Computed values

According to PBEsol on HSE06 geometries, interstitial Si in β-Si3N4 [P63/m] (charge +3, spin 1/2, about Cs symmetry, nucleus: N with 3 Si at 1.74 Å, 3.36 Å from the atom with the most spin) has an isotropic ¹⁴N hfcc of 2.15 MHz, a ¹⁴N anisotropic hyperfine constant b (A∥ = a + 2b) of 1.99 MHz, a quadrupolar coupling constant C_Q for nitrogen-14 of -1.93 MHz and a site spin magnetisation (Voronoi-cell integration) of 0.044 electrons.